r2SCAN+rVV10 on rescaled r2SCAN geometries run on TiAlN2 [I41/amd], C trapped at a vacancy of Ti, C next to 1 N, one Al atom moved from its own site to a site of Ti, host N displaced off the lattice sites (remark: not checked against measurements; a site further from the vacancy may bind it more; the lone vacancy reconstructs, with one Al atom moved from its own site to a site of Ti) finished: E_b of interstitial C to the vacancy (no ZPE, E_b > 0 for attraction) = 0.03 eV, trapping energy of interstitial carbon at the vacancy (positive if trapping is favourable, including r2SCAN zero-point energy) = 0.03 eV